Computed values

## Cs2HgTe2 (Pbam, #55)
PBE results
E_form: -0.80 eV atom⁻¹

## PbYF5 (P2_1/m, #11)
r2SCAN+rVV10 results
E_form: -3.67 eV atom⁻¹

## CsCl-type CsAu (Pm-3m)
PBE0 results
E_form: -0.28 eV atom⁻¹

## B2SeS2 (P2_1/m, #11)
r2SCAN+rVV10 results
E_form: -0.34 eV atom⁻¹

## LuNiO3 (P21/c)
r2SCAN+U results
E_form: -2.48 eV atom⁻¹

## VZn3 (Pm-3m), no spin
r²SCAN results
E_form: -0.08 eV atom⁻¹

## ordered K0.5Na0.5Si4 (P3m1, #156)
r2SCAN+rVV10 results
E_form: 0.04 eV atom⁻¹

## Na11Au9 (R-3m, #166)
r²SCAN results
E_form: -0.31 eV atom⁻¹

## Li2Mo2N3S (P3m1)
r2SCAN+rVV10 results
E_form: -0.83 eV atom⁻¹

## Ca3CdCr8O16 (P-4m2, #115)
r2SCAN+U results
E_form: -2.51 eV atom⁻¹

## BaMg2N2 (P-3m1)
PBE results
E_form: -0.56 eV atom⁻¹

## anhydrite-type sodium perchlorate
vdW-DF-cx results
E_form: -0.64 eV atom⁻¹
measured: formation enthalpy -384.2 kJ/mol, or -0.6637 eV/atom (298 K)

## Tl2HgTe2 (P2_1/c, #14)
r2SCAN+rVV10 results
E_form: -0.21 eV atom⁻¹

## BaMn2AsO6 (Cm, #8)
r²SCAN results
E_form: -2.04 eV atom⁻¹

## LiTlF4 (I41/a)
r²SCAN results
E_form: -2.43 eV atom⁻¹

## LiBC2O6 (Pnn2, #34)
PBE0 results
E_form: -1.71 eV atom⁻¹

## Pd2PtCu (P4_2/mmc, #131)
r²SCAN results
E_form: -0.07 eV atom⁻¹

## TlAgCd2Te3 (R3m, #160)
r2SCAN+rVV10 results
E_form: -0.33 eV atom⁻¹

## Ca3Fe2O5Cl2 (Fmm2)
r²SCAN results
E_form: -2.49 eV atom⁻¹

## GdBiS3 (R3c, #161)
r2SCAN+rVV10 results
E_form: -1.36 eV atom⁻¹

## Hg2AlF4 (I4/mmm, #139)
PBE results
E_form: -2.27 eV atom⁻¹

## LiGdW2O8 (P2/c)
r2SCAN+U results
E_form: -2.67 eV atom⁻¹

## TiMn3N (P4/nmm, #129)
r²SCAN results
E_form: -0.72 eV atom⁻¹

## beta-hafnium nitride chloride
r2SCAN+D4 results
E_form: -2.19 eV atom⁻¹